- tetragonal GaAuMo2 [No. 123]: DFT-PBEsol mass per unit volume 12.36 g/cm³, average distance from each atom to its closest neighbor 2.731 angstrom, cell parameter a 2.731 angstrom, lattice constant c 8.260 angstrom, average distance from the Mo site to its 13 nearest neighbors 2.878 angstrom
- orthorhombic TiHf3O8 [No. 65]: GW (G0W0@PBE) theoretical lowest direct bandgap 3.218 eV